Computed values

An atomically thin sheet of MoZrTaSe6 was studied in DFT (r2SCAN) (remark: doubtful), where its DOS spin polarization near EF equals 14.42 %.